Computed values

Calculations on Hf₂Zn₃Ga (#25) with MACE-MPA-0 (machine-learned potential) yield a ΔHf of -0.31 eV per atom.
Calculations on Cu2CdGeS2Se2 (Fmm2) (-3.6% biaxial strain in the (001) plane, other dimensions held) with CAM-B3LYP yield a softest optical mode frequency at q = 0 (negative if unstable) of 56.10 1/cm.
With r²SCAN, we obtain for MnHfBr₆ (#148) a volume of 28.9 Å^3/atom.
Calculations on BaTiP2O8 (P-3m1) with BEEF-vdW (remark: without LO-TO splitting) yield a top zone-centre optical mode of 1140 1/cm.